Computed values

r2SCAN+U run on K3PuO4(OH)2·2H2O (space group P2_1/c, No. 14) finished: magnetic moment per atom = 0.06 μB per atom
r2SCAN meta-GGA run on Ba1 F8 Li1 Np1 (space group I-4, No. 82) finished: heat of formation = -3.67 eV atom⁻¹
r2SCAN meta-GGA run on Ra4CmIr3O12 (space group C2/m, No. 12) finished: DOS(EF) = 0.30 per eV per atom
HSE06 hybrid DFT run on Ba4SnP4 (space group P42/nmc) finished: theoretical bandgap = 1.06 eV
r2SCAN meta-GGA run on Cu1 Zr2 (space group C2/m, No. 12) finished: real part of the dielectric constant at a wavelength of 633 nm = -6.7, imaginary part of the dielectric function at 633 nm = 23
r2SCAN meta-GGA run on O6 Re2 Sc1 (space group P2_1/c, No. 14) finished: average QTAIM atomic volume of Sc = 8.6 Å3, average QTAIM atomic volume of Re = 10.2 Å3, average QTAIM atomic volume of O = 11.9 Å3
r2SCAN+U run on F6 In1 Mn1 Mo1 (space group P-31c, No. 163) finished: heat of formation = -2.59 eV atom⁻¹
r2SCAN meta-GGA run on La6 O1 Rh2 (space group P2_1/c, No. 14) finished: Rh-site Vzz = 13.0 ×10²¹ V/m², electric field gradient asymmetry η at the rhodium nucleus = 0.21, O-site Vzz = -1.13 ×10²¹ V/m², electric field gradient asymmetry η at the oxygen nucleus = 0.72, unsigned quadrupole coupling constant (QCC) of O = 0.701 MHz, highest ν_NQR(O) = 0.194 MHz
r2SCAN meta-GGA run on HfPSe (space group Immm) finished: rigidity modulus = 79.8 GPa, modulus of elasticity = 195 GPa, transverse contraction ratio = 0.22, crystallographic density Dx = 8.45 g cm⁻³, bulk modulus = 115 GPa, universal anisotropy factor AU = 0.30
r2SCAN meta-GGA run on Ag7 Al5 La1 (space group Imm2, No. 44) finished: DOS(EF) = 0.34 per eV per atom
r2SCAN+rVV10 run on Au(SeO3)Br (space group P-1) finished: average Au Bader charge = 1.09 e, average Se Bader charge = 2.08 e, average Br Bader charge = -0.27 e, average O Bader charge = -0.97 e
r2SCAN meta-GGA run on Ca1 F1 Li1 O6 Ta2 (space group Imma, No. 74) finished: unsigned quadrupole coupling constant (QCC) of Ca = 2.25 MHz, highest ν_NQR(Ca) = 0.480 MHz, F-site Vzz = -0.54 ×10²¹ V/m², electric field gradient asymmetry η at the fluorine nucleus = 0.94
r2SCAN meta-GGA run on Al2 Ir3 Zr1 (space group P4/mmm, No. 123) finished: ρλ along the worst axis = 14.1 ×10⁻¹⁶ Ω m²
r2SCAN meta-GGA run on In2 Rh1 Sc3 (space group Cmmm, No. 65) finished: absorptive part of the interband relative permittivity at 0.5 eV = 69, absorptive part of the interband relative permittivity at 0.75 eV = 47, absorptive part of the interband relative permittivity at 1 eV = 29, absorptive part of the interband relative permittivity at 1.25 eV = 22, absorptive part of the interband relative permittivity at 1.5 eV = 19, absorptive part of the interband relative permittivity at 2 eV = 16
r2SCAN+rVV10 run on H2 Rb2 S4 Th1 (space group C2/m, No. 12) finished: mean atomic volume = 25.5 Å^3/atom
r2SCAN+rVV10 run on C12H10N4 (space group P21/c) finished: density-of-states mass of conduction electrons = 11 mₑ, effective conduction band density of states (300 K) = 9.8e+20 cm⁻³, energy of the next conduction band above the lowest one = 0.00 eV, hole effective mass mh* = 17 mₑ, hole density-of-states effective mass = 13 mₑ, valence-band effective DOS at 300 K = 1.2e+21 cm⁻³
r2SCAN+rVV10 run on Cl6 Na1 Y1 Zn1 (space group P-31c, No. 163) finished: Na-site Vzz = -0.042 ×10²¹ V/m², electric field gradient asymmetry η at the sodium nucleus = 0.00, unsigned quadrupole coupling constant (QCC) of Na = 0.105 MHz, highest ν_NQR(Na) = 0.052 MHz, Y-site Vzz = 2.19 ×10²¹ V/m², electric field gradient asymmetry η at the yttrium nucleus = 0.00
r2SCAN meta-GGA run on Ag2 Ba1 Nb2 O7 (space group Imm2, No. 44) finished: average QTAIM atomic volume of Ag = 20.2 Å3, average QTAIM atomic volume of Ba = 20.2 Å3, average QTAIM atomic volume of Nb = 9.2 Å3, average QTAIM atomic volume of O = 13.5 Å3
r2SCAN+rVV10 run on Cl2 Ge1 Te1 (space group Pnna, No. 52) finished: average QTAIM atomic volume of Ge = 15.6 Å3, average QTAIM atomic volume of Te = 42.1 Å3, average QTAIM atomic volume of Cl = 33.8 Å3
r2SCAN meta-GGA run on Ba2 F1 O3 Rh1 (space group P4/nmm, No. 129) finished: energy above the ground-state hull = 58 meV per atom, cohesive energy = 5.17 eV atom⁻¹, crystallographic density Dx = 6.57 g cm⁻³
r2SCAN meta-GGA run on dihafnium nitride (space group P-3m1, No. 164) finished: number of electrons in occupied 5d states per Hf atom = 2.7, barycentre of the filled part of the Hf 5d band referenced to the Fermi energy = -2.22 eV, number of electrons in occupied 2p states per N atom = 4.1, barycentre of the filled part of the N 2p band referenced to the Fermi energy = -5.26 eV
r2SCAN+rVV10 run on Cs2NbTe3 (space group Cmcm) finished: niobium site moment = 0.79 μB
r2SCAN meta-GGA run on Ga1 Pd3 Sr2 (space group P6_3/mmc, No. 194) finished: ωp = 3.99 eV, RMS Fermi velocity = 5.01 ×10⁵ m/s, product of electrical resistivity ρ and carrier mean free path λ = 17.0 ×10⁻¹⁶ Ω m², lowest free-carrier plasma energy = 3.35 eV, Drude plasma energy (maximum over directions) = 5.04 eV, ρλ along the most favorable axis = 12.3 ×10⁻¹⁶ Ω m²
r2SCAN+rVV10 run on Fe2 Ni1 Te2 (space group Ibam, No. 72) finished: Te-site Vzz = 8.95 ×10²¹ V/m², electric field gradient asymmetry η at the tellurium nucleus = 0.48
r2SCAN with spin–orbit coupling run on C28H26N2Te2 (space group P-1) finished: r2SCAN+SOC band gap = 1.42 eV
r2SCAN meta-GGA run on S5 Sc5 Se1 (space group C2/m, No. 12) finished: CIELAB lightness = 35, a* = 20, color parameter b* = -18, C*ab = 27
r2SCAN meta-GGA run on La1 Pt1 Zr1 (space group P4/nmm, No. 129) finished: bulk modulus = 91 GPa
r2SCAN+U run on Bi2 Mn1 O6 Tl1 (space group P1, No. 1) finished: energy above the ground-state hull = 78 meV per atom, crystallographic density Dx = 9.01 g cm⁻³, formation enthalpy with spin-orbit coupling = -1.256 eV atom⁻¹
r2SCAN+rVV10 run on BaSr2MgCl8 (space group P2/m) finished: distance between the nearest magnesium and chlorine atoms = 2.52 Å, distance between the nearest strontium and chlorine atoms = 2.88 Å, distance between the nearest barium and chlorine atoms = 3.00 Å
r2SCAN meta-GGA run on HfIr2Si2 (space group P4/nmm) finished: Hf 5d partial density of states at the Fermi level per eV per Hf atom = 1.06, Ir 5d partial density of states at the Fermi level per eV per Ir atom = 0.30, Si 3p partial density of states at the Fermi level per eV per Si atom = 0.19
r2SCAN shifted to the HSE06 gap run on Y2TeO6 (space group P21/c) finished: refractive index (589 nm, 11° from c) = 1.84, refractive index along the b axis at 589 nm = 1.88, n (λ = 589 nm, E at 19° to a) = 1.89
r2SCAN meta-GGA run on B2 Fe1 Ti2 (space group Cmmm, No. 65) finished: Ti 3d partial density of states at the Fermi level per eV per Ti atom = 0.55, Fe 3d partial density of states at the Fermi level per eV per Fe atom = 0.69, B 2p partial density of states at the Fermi level per eV per B atom = 0.093